Calculated properties

1. cotunnite-type SrH₂ (Pnma), (001) in-plane biaxial strain of -1.2%: TPSS electron band mass 0.60 m_e